HISS run on 4H-SiC, Be_Si-Mg_Si associate, hh configuration (hexagonal Si site + hexagonal Si site), total magnetic moment 2 μB for q = 0 and 1 μB for q = -1, metastable configuration for q = -1 (remark: the spin is unsure; such values missed their lab check) finished: emission linewidth at 0 K for electron capture by the 0 charge state = 0.41 eV, full width at half maximum of the emission band at 0 K for hole capture at charge -1 = 0.39 eV
DD-r2SCAN run on w-AlN, O_i, spin state with total moment 1 μB for defect charge +1 and 0 μB for defect charge 0 (remark: the same atoms are lower as another defect; such values missed their lab check) finished: emission linewidth at 0 K for electron capture by the +1 charge state = 0.48 eV